DFT results

formula & functional & remark & result \\
\hline
Cu self-adatom at a close-packed step on Cu(100), Bi impurities filling alternate edge positions & RPBE & the same calculation in r2SCAN+rVV10 missed its lab check on barriers; the adatom is metastable, as it's lower once it enters or rearranges the surface; it may sink or react before it hops; the added element's arrangement is assumed & migration barrier on the upper terrace, by hopping 0.507 eV; diffusion barrier for hopping along the lower step edge 0.387 eV; hopping barrier for interlayer transport down the step, measured from the upper-edge site 0.699 eV; additional step-edge barrier for hopping down, taken as descent saddle energy minus terrace saddle energy 0.419 eV; descent saddle-point energy for the exchange mechanism, relative to the upper-edge adsorption site 0.025 eV; Schwoebel barrier for exchange at the step edge (descent saddle less terrace saddle) -0.255 eV \\
a single Rh adatom at an A step (with a square microfacet), with Ru in every second site of its edge, of Rh(111) & r2SCAN+rVV10 & this method missed its lab check on barriers; the slab's magnetism may be an artefact; the added element's arrangement is assumed & migration barrier on the upper terrace, by hopping 0.181 eV; hopping barrier for interlayer transport down the step, measured from the upper-edge site 0.538 eV; additional step-edge barrier for hopping down, taken as descent saddle energy minus terrace saddle energy 0.209 eV; descent saddle-point energy for the exchange mechanism, relative to the upper-edge adsorption site 0.269 eV; Schwoebel barrier for exchange at the step edge (descent saddle less terrace saddle) -0.060 eV \\